First-principles data

formula, symmetry, theory, remark, CBM effective mass [m0]
Cd2Mg3SSe4, "R3m, No. 160", r2SCAN+rVV10, -, 0.18
Al4N3P, Cm, DFT-LDA, -, 0.28
Cu2HgCl3I, "P1, No. 1", DFT-LDA, doubtful: the gap is so narrow that the bands may be inverted, 0.20
K2LaYTe4, "P2/m, No. 10", TASK, doubtful, 0.62